{"compound": "the reaction AlI3* → AlI2* + I* on Al/Rh-terminated RhAl(110)", "method": "optB88-vdW//rev-vdW-DF2", "remark": "the same calculation in rev-vdW-DF2 missed its lab check; it probably has a faster way to split; no saddle, as the path falls straight to the products; the top lies below the separated reactants or products", "energy barrier of the proposed pathway from the adsorbed reactant [eV]": -0.09, "E_max(proposed path) − E(gas-phase reactant) [eV]": -3.08}
{"compound": "ZB GaN:Be (Be on 6.25% of cation sites, compensating V_N on 2.08% of N sites)", "system": "0 GPa, Ga45Be3N47 quasirandom supercell, single configuration", "method": "r²SCAN+rVV10", "cell volume divided by the number of cation sites [Å3]": 22.34}
{"compound": "gaseous MnH", "system": "name: manganese monohydride", "method": "PBE0-D3(BJ)//ωB97X-D3(BJ)", "remark": "not checked against measurements", "vertical photodetachment energy of the anion [eV]": 0.69}
{"compound": "amorphous 1:2:1 indium-gallium-zinc oxide", "system": "In atom (neighbours O at 2.09, 2.14, 2.14 and 2.14 Å; nearest metal Ga at 3.13 Å; 1.73 Å from the defect) with the most spin in its sphere at an O vacancy holding one H (charge 0; as H on metal; the missing O was bonded to 1 In and 2 Ga; nearest metals In at 1.7 Å, Ga at 1.8 Å, In at 2.7 Å, Ga at 2.8 Å and Ga at 3.3 Å)", "method": "LAK on r²SCAN geometries", "remark": "not checked against measurements; a learned potential made the glass; it may ionize in a larger cell; the isotropic part lacks core polarization; this form is never the stable one in HSE06", "isotropic ¹¹⁵In HFCC [MHz]": 2169, "smallest-magnitude principal value of the ¹¹⁵In hyperfine tensor [MHz]": 2104, "¹¹⁵In hyperfine coupling tensor principal component (intermediate in magnitude) [MHz]": 2107, "largest-magnitude principal value of the ¹¹⁵In hyperfine tensor [MHz]": 2297}
{"compound": "bixbyite In2O3", "space_group": "Ia-3", "system": "N on O's site next to Si on In's site, charge +1, spin 1/2, on the In site with 6 O at a mean 2.19 Å, about C1 symmetry, nucleus: In with 5 O at 2.13 to 2.40 Å and 1 N at 2.14 Å, 2.14 Å from the atom with the most spin", "method": "DFT-HSE06", "remark": "this charge is never the stable one; the isotropic part lacks core polarization", "smallest-magnitude principal value of the ¹¹⁵In hyperfine tensor [MHz]": -199, "intermediate-magnitude principal value of the ¹¹⁵In hyperfine tensor [MHz]": -205, "largest-magnitude principal value of the ¹¹⁵In hyperfine tensor [MHz]": -215}
{"compound": "elementary step CH2N(C)CH2* → CH2NC* + CH2* on Ni-terminated δ-phase Ni2Si(100) (b < a < c setting)", "method": "optB88-vdW//rev-vdW-DF2", "remark": "the same calculation in rev-vdW-DF2 missed its lab check", "intrinsic activation energy of the surface step, from the adsorbed reactant [eV]": 1.15}
{"compound": "Si dangling bond (three O back bonds) near the interface of SiO2 with the polar faces of 4H-SiC", "system": "4.6 Å into the a-SiO2 from interface 1, (0001) Si face of 4H-SiC in contact with SiO2", "method": "DFT-HSE06", "remark": "one site in one model; this method missed its lab check", "Et − Ev (+1/0), 4H-SiC [eV]": 2.06, "Et − Ev (0/-1), 4H-SiC [eV]": 3.11}
{"compound": "(0001)-oriented β-Si3N4 with a mixed surface termination of F (6.0 per nm²) and NH (6.0 per nm²)", "system": "ligand transfer F* + SiCl4 → Cl* + SiFCl3, which hands Cl to a top Si atom (originally bonded to 3 N and 1 F), 1.50 nm² slab cell", "method": "HSE06-D3(BJ)//r²SCAN+rVV10", "remark": "not checked against measurements", "binding energy of the reactant on the surface before reaction (negative if bound) [eV]": -0.46, "net reaction energy including product desorption, relative to the separated reactants [eV]": 0.05, "final-state energy before desorption, relative to the separated reactants [eV]": -0.42, "E_des of the gaseous product [eV]": 0.47}
{"compound": "the gas-phase ion-pair formation e⁻ + (CF3CO)2O → CF3C(O)OC(O)CF2⁺ (rearranged) + F⁻ + e⁻", "system": "parent molecule: trifluoroacetic anhydride", "method": "ωB97M-V//ωB97X-D3(BJ)", "remark": "not checked against measurements", "Eth (thermochemical, 0 K) [eV]": 9.58}
{"compound": "c-BN", "system": "interstitial H atom (H_i), defect charge of +1", "method": "DFT-HSE06", "remark": "from a small supercell, whose images affect the defect strongly; rough, as an atom is too loosely held to be harmonic", "smallest eigenvalue of the on-site force-constant matrix of H [eV/Å²]": 1.9, "on-site force constant of H along the intermediate principal axis [eV/Å²]": 7.7, "on-site spring constant k_max of hydrogen in the direction of greatest stiffness [eV/Å²]": 42.2}
{"compound": "SiO2 on Si0.75Ge0.25(001) biaxially strained to the Si lattice constant", "system": "O atom (bonded to 1 H at 0.97 Å and 2 Si at 1.73 to 1.89 Å; bonded to the added H; 0.9 Å into the amorphous SiO2 from the interface) at interstitial H (charge +1; 1.4 Å into the amorphous SiO2 from the interface) in a stack", "method": "r²SCAN ΔSCF on HSE06 geometries", "remark": "atoms' shifts narrowly missed their lab check; one small model of the interface; the alloy is an ordered stand-in; a final state kept from drawing electrons into an empty level", "O 1s core-level shift with respect to the mean binding energy in the interior of a-SiO2 without the defect [eV]": 2.34}
{"compound": "clean AlAs(110)", "system": "reaction Bi (adatom) + As (top layer) → Bi (top layer) + As (adatom) (an adatom's exchange into the top layer), 1.36 nm² cell", "method": "RPBE//r²SCAN+rVV10", "remark": "not checked against measurements", "energy change of the reaction [eV]": 0.88}
{"compound": "flake-C13 adsorbed on Rh(111)", "system": "flake-C13: three fused rings of six bare carbon atoms, around one that they share", "method": "rev-vdW-DF2", "shortest C–Rh bond length between adsorbate and surface [Å]": 1.96, "length of the longest C-C bond within the adsorbed species [Å]": 1.48}
{"compound": "beta-Ga2O3", "system": "defect pair of an interstitial H atom and an interstitial H atom (H_i–H_i), most stable configuration of each charge state", "method": "DFT-HSE06", "remark": "not checked against measurements", "lowest eigenvalue of the elastic dipole tensor in charge state 0 (positive for lattice expansion) [eV]": 5.5, "middle principal value of the elastic dipole tensor Pij at q = 0 (positive = expands the crystal) [eV]": 6.6, "largest principal value of the elastic dipole tensor in charge state 0 (positive for lattice expansion) [eV]": 9.8}
{"compound": "the intermediate in the aqueous cleavage of the Ge-Ge bond of GeH(GeH3)2-GeH3 (a cluster model of germanium) by OH⁻", "system": "3 further explicit waters, etchant at 1 mol/L, direct path with no adduct; at this point: with the bond broken and a new group on the center", "method": "B3LYP-D4/C-PCM", "internuclear distance of the scissile Ge–Ge bond to the leaving group [Å]": 4.205, "new Ge–O bond length [Å]": 1.852, "∠(new bond, bond to LG) [°]": 50}
{"compound": "the reaction Ru(EtCp)(dmpd)* → Ru(dmpd)* + (EtCp)* on Ru(0001) precovered with 1.3 (EtCp) per nm²", "system": "1.59 nm² cell, dmpd: 2,4-dimethylpentadienyl", "method": "harmonic transition-state theory on optB88-vdW//rev-vdW-DF2", "remark": "the same calculation in rev-vdW-DF2 missed its lab check on clean surfaces' barriers; any barrier to entering the layer is left out; DFT didn't follow the whole path; the saddle is mainly another motion than the bond's breaking; may be too fast, as any rise to the separated fragments isn't counted", "log₁₀ of the reaction probability per gas-surface collision at 300 °C, without blocking by the layer": -3.1}